* InGa2N3 in Cmc21: r2SCAN + SOC valence spin splitting 0.00 meV, conduction spin splitting 0.00 meV
* Ga4Ba5Te4S7 in #44: r2SCAN + SOC valence spin splitting 0.00 meV, valence spin splitting coefficient α 0.06 eV Å, conduction spin splitting 0.00 meV, conduction spin splitting coefficient α 0.21 eV Å